Task: estimate the transition-state theory on r²SCAN+rVV10 result for the reaction N-H* + SiMe3(NEt2) → N-SiMe3* + HNEt2 (SiMe3(NEt2) = (diethylamino)trimethylsilane) on amorphous Si3N4 with surface densities of 4.3 NH2 and 4.3 NH per nm² (A = 1.16 nm², P = 10 Pa) (remark: not checked against measurements; its edge-sharing tetrahedra may be unusually reactive; one patch of a glass that a learned potential made; the slab has a lower form).
Answer: Ea for desorption of the gaseous product (Arrhenius, 250 °C) 0.50 eV, log10 of the pre-exponential of the product desorption step in s⁻¹ at 250 °C 17.1 and log10(k_des/s⁻¹) of the gaseous product at 250 °C 12.2

Q: What does transition-state theory on optB88-vdW//r²SCAN+rVV10 give for the reaction C6H5S* + H2 → PhSH + H* at a full inhibitor layer of benzenethiol (bound by PhSH + OH* → C6H5S* + H2O; 2.7 per nm²) on amorphous Al2O3 with 7.2 OH per nm² (1.11 nm² cell, gas at 10 Pa) (remark: r2SCAN+rVV10 missed its lab check on layers' densities and losses; one patch of a glass that a learned potential made; the reference surface relaxed to a lower form; the slab has a lower form)?
A: The Ea for desorption of the gaseous product (Arrhenius, 250 °C) is 1.01 eV and the log10(k_des/s⁻¹) of the gaseous product at 250 °C is 8.2.